Computed values

* clean cubic TaN(100) in a distorted geometry, surface Ta atom (bonded to 5 N, and to O of the adsorbate; 0.1 Å below the adsorbate-free surface's top heavy atom; one of 4 alike) beside intact adsorbed RuO4, coverage 0.65 per nm²: PBEsol ΔSCF on r2SCAN+rVV10 geometries (remark: its lab check passed, but had no case like this; the thin slab distorts; the surface is metastable, as it has a lower form; partly dissociated, with a bond stretched by over 18%; may be in another magnetic state; the slab is probably too thin, so it may be 0.4 eV off; a bond of the surface opens) ΔBE(Ta 4f7/2) vs. the substrate peak 0.30 eV
* fluorinated monoclinic HfO2(-111), with 18.3 F per nm², Ta atom (bonded to 5 N) of intact adsorbed Ta(NMe2)5, coverage 0.76 per nm²: PBEsol ΔSCF on r2SCAN+rVV10 geometries (remark: not checked against measurements; the surface is metastable, as it has a lower form; a bond of the surface opens; less sure for a transition metal in a compound) core-level Ta 4f7/2 binding-energy shift relative to Ta bonded to 5 N in gaseous Ta(NMe2)5 3.42 eV